When CoNi2Sn6 in Immm is calculated with DFT (LDA), the D(E) averaged from about 0.2 eV below to about 0.2 eV above E_F is 0.409 states/eV per atom.
We ran DFT-PBEsol on N1 Zr1 in No. 187 (on the lattice of NbN) and found that its electronic DOS g(E_F) is 0.726 states/eV per atom and its mean carrier speed at the Fermi energy is 3.416 10⁵ m/s.
We ran DFT-PBEsol on B2 SrCd (remark: without LO-TO splitting) and found that its highest phonon wavenumber at q = 0 (without LO–TO splitting) is 106 cm⁻¹.
When ordered In0.5Al0.5YN2 in No. 156 (P3m1 order with 10% unlike pairs) is calculated with MACE-MPA-0 (machine-learned potential), the total energy minus that of the P3m1 configuration in which 40% of pairs are unlike is -0.398 meV per atom.